Simulation summary

U2Fe3Al (P63/mmc, no. 194) | optB86b-vdW (remark: doubtful) | N(E) within ~0.4 eV of EF: 1.570 states/eV per atom | spin polarization ratio near the Fermi energy: -21.31 % | largest local spin magnetic moment μ_spin: 0.910 μB